1. gallium mononitride, P_N–Cd_Ga center, charge 0, spin 1/2, about Cs symmetry, nucleus: Ga with 3 N at 1.92 to 1.94 Å and 1 P at 2.22 Å, 2.22 Å from the atom with the most spin, mean of 2 alike: DD-PBE0 on HSE06 geometries (remark: the isotropic part lacks core polarization) isotropic hyperfine parameter a(⁶⁹Ga) -50.1 MHz, b(⁶⁹Ga) (axial hf term, A∥ = a + 2b) 1.61 MHz
2. gallium monoarsenide, Ga_As–Ga_As center, charge +1, spin 1/2, about Cs symmetry, nucleus: Ga with 4 Ga at 2.56 to 2.91 Å, part of the defect and with the most spin: hybrid DFT (HSE06) (remark: the ground state is unsure; the isotropic part lacks core polarization) isotropic hyperfine parameter a(⁶⁹Ga) -184 MHz, b(⁶⁹Ga) (axial hf term, A∥ = a + 2b) 81.2 MHz
3. β-Ga2O3 (space group C2/m), Be on Ga's site next to Ge on Ga's site, charge +1, spin 1/2, on the Ga site with 4 O at a mean 1.84 Å and the Ga site with 4 O at a mean 1.84 Å, about C1 symmetry, nucleus: Ga with 6 O at 1.91 to 2.09 Å, 2.09 Å from the atom with the most spin: DD-PBE0 on HSE06 geometries (remark: the isotropic part lacks core polarization) isotropic hyperfine parameter a(⁶⁹Ga) -51.0 MHz, b(⁶⁹Ga) (axial hf term, A∥ = a + 2b) -0.91 MHz
4. zinc-blende GaP, substitutional technetium impurity at the gallium site, charge -1, spin 1/2, about C3v symmetry, nucleus: Ga with 4 P at 2.37 Å, 3.81 Å from the atom with the most spin, mean of 6 alike: hybrid DFT (HSE06) (remark: the isotropic part lacks core polarization) isotropic hyperfine parameter a(⁶⁹Ga) 25.5 MHz, b(⁶⁹Ga) (axial hf term, A∥ = a + 2b) 1.02 MHz
5. rutile SnO2 (space group P42/mnm), Ga on Sn's site next to interstitial H, charge +1, spin 1/2, about C1 symmetry, nucleus: Ga with 6 O at 1.88 to 2.25 Å, part of the defect, 2.25 Å from the atom with the most spin: r2SCAN on HSE06 geometries (remark: the isotropic part lacks core polarization; in a test radical the isotropic part was over 25% off the all-electron value) isotropic hyperfine parameter a(⁶⁹Ga) -23.2 MHz, b(⁶⁹Ga) (axial hf term, A∥ = a + 2b) 0.41 MHz
6. 4H-carborundum (space group P63mc, hexagonal), S_C–Ga_Si center, 4H polytype, charge 0, spin 1/2, on the hexagonal site of C and the hexagonal site of Si, about C1 symmetry, nucleus: Ga with 3 C at 1.94 to 1.95 Å and 1 S at 2.28 Å, part of the defect, 3.63 Å from the atom with the most spin: r2SCAN on HSE06 geometries (remark: may not be the lowest state of this charge; the cell is far too small for this state; sensitive to the k-mesh; rough, as it's sensitive to the k-mesh; the isotropic part lacks core polarization; in a test radical the isotropic part was over 25% off the all-electron value) isotropic hyperfine parameter a(⁶⁹Ga) 4.25 MHz, b(⁶⁹Ga) (axial hf term, A∥ = a + 2b) -0.22 MHz
7. alpha-Al2O3 (space group R-3c), Ga on Al's site next to interstitial Cu, charge 0, spin 1/2, about C3 symmetry, nucleus: Ga with 3 O at 1.91 to 1.92 Å and 1 Cu at 2.10 Å, part of the defect and with the most spin: r2SCAN on HSE06 geometries (remark: this charge is never the stable one; the isotropic part lacks core polarization; in a test radical the isotropic part was over 25% off the all-electron value) isotropic hyperfine parameter a(⁶⁹Ga) 5644 MHz, b(⁶⁹Ga) (axial hf term, A∥ = a + 2b) 49.5 MHz
8. monoclinic zirconium(IV) oxide, Ga_Zr–Cl_O center, charge -1, spin 1/2, on the O site with 3 Zr at a mean 2.09 Å, about C1 symmetry, nucleus: Ga with 5 O at 1.90 to 2.11 Å and 1 Cl at 2.34 Å, part of the defect, 4.63 Å from the atom with the most spin: DD-PBE0 on HSE06 geometries (remark: this charge is never the stable one; the isotropic part lacks core polarization) isotropic hyperfine parameter a(⁶⁹Ga) 2.07 MHz, b(⁶⁹Ga) (axial hf term, A∥ = a + 2b) -0.09 MHz
9. bixbyite diindium trioxide, F_i–Ga_In center, charge 0, spin 1/2, on the In site with 6 O at a mean 2.18 Å, about C1 symmetry, nucleus: Ga with 6 O at 1.93 to 2.12 Å, part of the defect, 1.95 Å from the atom with the most spin: PBEsol on HSE06 geometries (remark: the isotropic part lacks core polarization) isotropic hyperfine parameter a(⁶⁹Ga) -84.1 MHz, b(⁶⁹Ga) (axial hf term, A∥ = a + 2b) -0.66 MHz
10. indium gallium zinc oxide (space group P2/m, monoclinic), point defect Os_Ga, Ga and Zn ordered in rows, charge 0, spin 3/2, about Cs symmetry, nucleus: Ga with 5 O at 1.92 to 2.00 Å, 3.19 Å from the atom with the most spin: r2SCAN on HSE06 geometries (remark: the isotropic part lacks core polarization; in a test radical the isotropic part was over 25% off the all-electron value) isotropic hyperfine parameter a(⁶⁹Ga) -24.4 MHz, b(⁶⁹Ga) (axial hf term, A∥ = a + 2b) 0.34 MHz